First-principles data

1. IrSbSe in P2$_1$/c: HSEsol calculated band gap 0.83 eV
2. LiGaSnSe4 in Ama2: AK13 calculated band gap 1.35 eV